First-principles data

HSE06 on r²SCAN geometries gives an In atom (bonded to 6 O; 2.75 Å from the defect) at interstitial H (charge -1; as a hydroxyl; nearest metals Zn at 2.5 Å, Ga at 2.7 Å, Zn at 2.7 Å, In at 2.8 Å and Zn at 2.8 Å) in amorphous-phase InGaZnO4 (remark: such values missed their lab check, which had only other elements; a learned potential made the glass; metals trap two of the electrons, and in HSE06 such forms are almost never as stable as charge +1; includes a lasting rearrangement of the glass) a C_Q(¹¹⁵In) of -293 MHz.